Q: What does HISS give for Zr2InN (space group P63/mmc) (+1.6% biaxial strain in the (0001) plane)?
A: The theoretical E_gap is 0.00 eV.

Q: What does WC give for YCo2As2 (space group I4/mmm)?
A: The theoretical E_gap is 0.00 eV.

Task: estimate the DFT-HSE06 result for hexagonal Pt-Ni compound PtNi7 (space group #187) ([11-20] axis strained uniaxially by +1.5%) (remark: doubtful: the cell isn't fully relaxed).
Answer: theoretical E_gap 0.00 eV

Q: What does DFT (LDA) give for rhombohedral In4AlN4As (space group #160)?
A: The theoretical E_gap is 0.00 eV.

Task: estimate the DFT-PBEsol result for trigonal Pb3SnCd2Te6 (lead tin cadmium telluride) (space group #164) (ordered P-3m1 structure with 17% unlike-atom pairs).
Answer: theoretical E_gap 0.00 eV

Task: estimate the r²SCAN0 result for cubic germanium tetrahydride (space group #217).
Answer: theoretical E_gap 8.59 eV

Q: What does OFR2 give for hexagonal Mg-Ga compound Mg2Ga (space group #190) (at a pressure of 4 GPa)?
A: The theoretical E_gap is 0.00 eV.

Q: What does DFT-HSE06 give for Sr2ScIn3O8 (space group R-3m) (on the lattice of Sr2In3GaO8)?
A: The theoretical E_gap is 3.71 eV.

Task: estimate the DFT-PBEsol result for orthorhombic Fe-Pd compound FePd2 (space group #62).
Answer: theoretical E_gap 0.00 eV

Task: estimate the DFT-HSE06 result for monoclinic LaYFe2CSi2 (space group #8) ([010] axis strained uniaxially by +1.2%).
Answer: theoretical E_gap 0.00 eV

Q: What does DD-RSH-CAM give for rhombohedral ZnSc2SnO6 (zinc scandium tin oxide) (space group #146)?
A: The theoretical E_gap is 5.89 eV.

Task: estimate the DFT-HSE06 result for orthorhombic KSiO2H (space group #63) (remark: doubtful: it relaxed to a cell whose proportions differ from the given one's by over 8%).
Answer: theoretical E_gap 6.17 eV

Q: What does DFT (LDA) give for orthorhombic Cu-Co compound CuCo5 (space group #65) (under biaxial strain of +2.25% in the (100) plane, other dimensions fixed)?
A: The theoretical E_gap is 0.00 eV.

Q: What does DFT-HSE06 give for tetragonal Zr-V-Cu-Ga compound ZrVCu2Ga4 (space group #99) ([100] axis strained uniaxially by +3%)?
A: The theoretical E_gap is 0.00 eV.

Task: estimate the DFT (LDA) result for tetragonal Ba2HfO4 (barium hafnium oxide) (space group #139) (at a pressure of 15 GPa).
Answer: theoretical E_gap 3.14 eV

Task: estimate the DFT (LDA) result for InGaB2As4 (space group Cm) (at 2.5 GPa) (remark: doubtful: the gap is so narrow that the bands may be crossed or inverted).
Answer: theoretical E_gap 0.12 eV